Computed values

| compound | symmetry | functional | result |
|---|---|---|---|
| orthorhombic titanium(III) oxide | #61 | r2SCAN+U with independent particles and r2SCAN+U's gap, at long wavelengths | Δn(ω→0) in the IPA 0.076; zero-frequency IPA refractive index n(0) 2.58 |
| tetragonal WMo2O6 | #136 | r2SCAN+U with independent particles and r2SCAN+U's gap, at long wavelengths | Δn(ω→0) in the IPA 0.048; zero-frequency IPA refractive index n(0) 2.62 |
| Ga3BN4 | Cm | r2SCAN with independent particles and HSE06's gap, at long wavelengths | Δn(ω→0) in the IPA 0.039; zero-frequency IPA refractive index n(0) 2.22 |
| InGaO2 | I4/mcm | r2SCAN with independent particles and HSE06's gap, at long wavelengths | Δn(ω→0) in the IPA 0.806; zero-frequency IPA refractive index n(0) 2.56 |
| monoclinic Ca2FeOsO6 | #11 | r2SCAN+U with independent particles and r2SCAN+U's gap, at long wavelengths | Δn(ω→0) in the IPA 0.106; zero-frequency IPA refractive index n(0) 2.62 |
| triclinic Y3Zr9Pt9Au3Sb16 | #1 | r2SCAN with independent particles and HSE06's gap, at long wavelengths | Δn(ω→0) in the IPA 0.063; zero-frequency IPA refractive index n(0) 4.90 |
| tetragonal GaAlTe5 | #82 | an independent-particle absorption spectrum (r2SCAN+rVV10, shifted to HSE06's gap) | Δn(ω→0) in the IPA 0.804; spread of the absorption onset energy E_onset between polarisations 0.24 eV; zero-frequency IPA refractive index n(0) 3.51; IPA optical dielectric constant 12.31; photovoltaic efficiency limit for an absorber thickness of 50 nm 16.3 %; calculated absorption onset relative to the band gap 0.20 eV |
| monoclinic Dy9S8F11 | #12 | r2SCAN+rVV10 with independent particles and HSE06's gap, at long wavelengths | Δn(ω→0) in the IPA 0.179; zero-frequency IPA refractive index n(0) 2.27 |